First-principles data

Within PET-MAD-S 1.6 (machine-learned potential), CsHBr2 [I4/mcm] is found to have an elastic constant C44 of 6.00 GPa, a frequency of the highest optical mode at Γ in the computed cell of 822.1 cm-1, a ν_VRH of 0.280, a longitudinal acoustic velocity (polycrystalline average) of 2.332 km/s, an isotropic aggregate V_S of 1.288 km/s and a θ_D from the mean sound velocity of 131.2 K. CdAt2 [C2/m] was studied in rVV10, where its calculated bandgap energy equals 0.96 eV. ZrNi3Ge2 [P63/mmc] was studied in MS-PBEl (remark: doubtful: it includes the strain energy of another functional's geometry), where its ΔE_f equals -0.59 eV per atom. Within PET-OMat-S (machine-learned potential), CoPdAu2Ni3 [Imm2] is found to have a mixing energy relative to CoPd3Ni3 and CoAu3Ni3 in the Imm2 structure of 0.302 meV atom⁻¹. HfLiAu3Hg [Cm] was studied in HSE, where its ΔE_f equals -0.33 eV per atom. The (11-20) surface of BaPdAgZn [R3m] (6.7 Å film) was studied in r²SCAN, where its vacuum work function equals 3.07 eV. Within GGA-PBEsol, ZnInPS [R3m] is found to have a θ_D from the mean sound velocity of 310.4 K. Neutral V(Cu) (next to 4 Ag and 8 Cu) in Ag2Cu3 [P42/m] (30-atom cell) was studied in GGA-PBEsol, where its DOS near E_F (about ±0.4 eV) equals 0.291 states/eV per atom. Within HSE06+D3(BJ), BaPb2C2O6F2 [R-3m] is found to have a calculated largest gap near E_F of 5.436 eV and a calculated energy gap between occupied and unoccupied states of 5.436 eV. B substituting for O in Zr3O [R-3c] (1 in 8) was studied in MS0, where its DOS near E_F (about ±0.4 eV) equals 0.626 states/eV per atom. Sn(Ge) in Ti2Ge [I4/mmm] (1 in 10) was studied in LDA, where its DOS near E_F (about ±0.4 eV) equals 0.977 states/eV per atom. Within r²SCAN, Ir(Ru) in Ba2LaRuO6 [P-1] (1 in 4) (remark: not the ground state; doubtful) is found to have a substitutional energy of 1.24 eV. Within GGA-PBEsol, the (010) Cs2SrZn2Se4 surface [C2/m] (4.2 Å film) is found to have a conduction band minimum below the vacuum level of 2.43 eV. Nb(Ti) in TiMoCoAl [F-43m] (25% Nb) was studied in HSE, where its DOS near E_F (about ±0.4 eV) equals 0.373 states/eV per atom, its electron spin polarization in an energy window around E_F equals 17.81 %, its net magnetic moment of the simulation cell (spin only) equals 15.95 Bohr magnetons and its maximum atom-resolved spin moment equals 2.120 Bohr magnetons. ErCu2In [Fm-3m] was studied in r²SCAN, where its DOS near E_F (about ±0.4 eV) equals 0.986 states/eV per atom, its electron spin polarization in an energy window around E_F equals -66.28 % and its maximum atom-resolved spin moment equals 2.954 Bohr magnetons. Cd(In) in indium(I) selenide (In2Se) [P63/mmc] (1 in 16) was studied in optB88-vdW (remark: doubtful: it includes the strain energy of another functional's geometry), where its substitutional energy equals -0.08 eV. A neutral Se-on-V antisite (site 1 of 3) in V5Se8 [C2/m] (26-atom cell, Se-rich) was studied in SevenNet-0 (machine-learned potential), where its E_form equals 0.38 eV. A neutral C vacancy in V3C2Si [P63/mmc] (48-atom cell) was studied in HSE, where its DOS near E_F (about ±0.4 eV) equals 0.459 states/eV per atom. Within TM, neutral Se(Ag) in Ag2V3S6Se [P31m] (36-atom cell) (remark: doubtful: the cells may differ in a second way, such as a distortion that only some of them made, so their differences needn't come from the stated change) is found to have a DOS near E_F (about ±0.4 eV) of 0.489 states/eV per atom. Cs5AgO2Te [P4/mmm] was studied in MS2 (remark: doubtful), where its electron band mass equals 0.61 m_0. The (110) surface of IrRh2Pt [P4/mmm] (9.6 Å film) was studied in r²SCAN+SOC, where its vacuum work function equals 5.34 eV. Within rMS-RPBEl, neutral Ga(Al) in chalcopyrite GaAlAs2 [I-42d] (40-atom cell, from the pure elements) (remark: doubtful: it includes the strain energy of another functional's geometry) is found to have an E_form of 0.36 eV. the (110) Sc2VC2 surface [C2/c] (9.1 Å film) was studied in OFR2 (remark: doubtful: it includes the strain energy of another functional's geometry), where its surface formation energy equals 2.37 J/m². Within r²SCAN, Ti3Ir2CoInGaAl [Pm] is found to have a DOS near E_F (about ±0.4 eV) of 0.461 states/eV per atom, an electron spin polarization in an energy window around E_F of 7.93 % and a maximum atom-resolved spin moment of 0.652 Bohr magnetons.